DFT results

r²SCAN run on Fr3RbAg4 (Pmmm) finished: bulk modulus = 9 GPa
HSE06@PBE run on ordered W0.75Mo0.25O3 (Pmm2), biaxially strained by +1% in the (010) plane finished: calculated E_gap = 1.98 eV
GGA-PBEsol run on Ga2Se3S2 (Cm) finished: Hill shear modulus = 24.23 GPa, polycrystalline Young's modulus (Hill) = 55.36 GPa, ν_H = 0.142, isotropic aggregate V_P = 3.543 km/s, polycrystalline shear wave velocity = 2.288 km/s
r²SCAN+D3(BJ) run on Sn3V2S6Se4 (P3m1), uniaxial [11-20] strain of +2% (remark: doubtful: the cells may differ in a second way, such as a distortion that only some of them made, so their differences needn't come from the stated change) finished: DOS within ~0.4 eV of E_F = 0.267 states/eV per atom
LDA run on Zn2CoY3 (P4/mmm) finished: calculated E_gap = 0.00 eV
optB86b-vdW run on TaGe2 (P4/nmm) finished: heat of formation = -0.15 eV atom⁻¹
HSE06+D3 run on monoclinic benzene (C6H6) (P2_1/c), under 1 GPa finished: CBM effective mass = 1.23 m0
r²SCAN run on ReNaF6 (R-3m) finished: mean atomic volume = 13.4 A^3/atom
GGA-PBEsol run on SnTiBa2O6 (P4/mmm) finished: mean atomic volume = 13.3 A^3/atom
r²SCAN run on Ir8Hf (I4/mmm) finished: mean atomic volume = 14.8 A^3/atom
r²SCAN run on Sn2Cd3Se2Te3 (C2/m) (remark: doubtful: it includes the strain energy of another functional's geometry) finished: heat of formation = -0.41 eV atom⁻¹
RPA@r²SCAN run on IrCoTa (P6_3/mmc) finished: heat of formation = -0.44 eV atom⁻¹
r²SCAN run on Al3Ga2BN6 (R3) finished: mean atomic volume = 9.9 A^3/atom
mBEEF run on Mg2Pt2Si3 (C2/m) finished: DOS within ~0.2 eV of E_F = 0.279 states/eV per atom
PET-OMat-S (machine-learned potential) run on Pt5Ni3Si4 (I-42m), I-42m-type order, 42% pairs of dissimilar atoms finished: total energy with respect to the I-42m configuration with 75% unlike-atom pairs = 22.32 meV per atom
GGA-PBEsol run on Fe8GaGe2 (Immm) (remark: doubtful: it relaxed to a cell whose proportions differ from the given one's by over 8%) finished: bulk modulus = 178 GPa
r²SCAN run on NiCs2F4 (I4/mmm) finished: Hill shear modulus = 18.11 GPa, polycrystalline Young's modulus (Hill) = 47.00 GPa, maximum local spin moment = 1.727 μ_B, ν_H = 0.298, isotropic aggregate V_P = 3.488 km/s, polycrystalline shear wave velocity = 1.872 km/s
r²SCAN run on AlPt3Mn2 (P4mm) finished: net magnetic moment μ = 1.39 μB per atom
r²SCAN run on ZnAgPtPd (I4/mmm) finished: single-crystal elastic constant C33 = 177.7 GPa, single-crystal elastic constant C44 = 77.47 GPa, ν_H = 0.371, isotropic aggregate V_P = 4.106 km/s, polycrystalline shear wave velocity = 1.859 km/s, Debye temperature from elastic constants = 252.7 K
r²SCAN run on ordered Sn0.75Ge0.25Te (P2/c), +3% strain along [001], no Poisson relaxation finished: energy at which optical absorption first reaches 10 per micrometre = 0.869 eV, reflectance at 589 nm = 68.11 %, index of refraction at 589 nm = 3.615, extinction coefficient at 589 nm = 4.903, index of refraction at 193 nm = 1.300, extinction coefficient at 193 nm = 1.637
GGA-PBEsol run on In8PdCe2 (P4/mmm), under 1 GPa finished: relative change in volume ΔV/V_0 = -1.345 %
PET-MAD-S 1.6 (machine-learned potential) run on ordered Zn0.5Hg0.5S0.25Se0.75 (R3m) (remark: without LO-TO splitting) finished: highest phonon wavenumber at q = 0 (without LO–TO splitting) = 301 cm-1
HSE run on InPd (Pm-3m) finished: single-crystal elastic constant C44 = 56.61 GPa, ν_H = 0.369, isotropic aggregate V_P = 4.105 km/s, polycrystalline shear wave velocity = 1.871 km/s, Debye temperature from elastic constants = 241.8 K
B3LYP run on C24H16S2 (P2_1), under 1 GPa finished: calculated E_gap = 2.86 eV